Calculated properties

## AsFSrZn (No. 129), point defect C_As, under the most favorable growth conditions for the defect
r2SCAN with HSE06 band edges results
remark: further charges may be stable
energy of defect formation with the Fermi level at the gap centre: 2.67 eV

## CuFe₀.₇₅Ga₀.₂₅S₂ (No. 122), random-alloy phase
r2SCAN results
average magnitude of the local Fe spin moment (atomic spheres): 3.39 μ_B

## MgO₃₂Si₁₆ (001) (No. 10), terminated by 2 O, with Si₂O, Si₂O and 2 O beneath, from the bulk band edges
HSE06 results
CBM depth below vacuum: 1.4 eV

## B₂Co₃Zr (No. 166), neutral point defect V_B, μ_B at the B-rich limit
r2SCAN results
unrelaxed defect formation energy: 2.76 eV

## Dy₂K₃Te₆Y (No. 12), neutral point defect V_Dy, μ_Dy at the Dy-rich limit
r2SCAN+rVV10 results
unrelaxed defect formation energy: 7.69 eV

## Pt₂W (No. 71), neutral point defect V_Pt, μ_Pt at the Pt-rich limit
r2SCAN results
unrelaxed defect formation energy: 2.65 eV
change in net magnetic moment: 0.0 μ_B

## Hf₃Si₂ (201) (No. 127), Si-terminated, with Hf beneath
r2SCAN results
outward displacement of the outermost Si atoms relative to the slab centre: 0.05 Å

## PtTe₂ (No. 164), neutral point defect V_Pt, μ_Pt at the Pt-rich limit
r2SCAN+rVV10 results
defect formation energy: 2.0 eV

## skutterudite BaRu₄Sb₁₂ (110), Sb-terminated, with 2 Sb beneath
r2SCAN results
vacuum work function: 4.3 eV

## Cr₃NaO₈ (101̄) (No. 12), terminated by 2 O, with 2 O and Cr beneath, from the bulk band edges
r2SCAN+U results
ionization potential: 7.5 eV

## K₄MgO₁₂W₃ (001) (No. 2), terminated by half a layer of K, with O beneath, from the bulk band edges
HSE06 results
CBM depth below vacuum: 0.3 eV

## BaIn2Se4 (Fddd), Sn on In's site, site 32h at 0.12 0.26 0.75, in the growth that favours it most
r2SCAN+rVV10 with HSE06 band edges results
ΔE_f(q = +1) with the Fermi energy at the VBM: -1.17 eV
ΔE_f(q = 0) with the Fermi energy at the VBM: 0.69 eV
ΔE_f(q = -1) with the Fermi energy at the VBM: 2.76 eV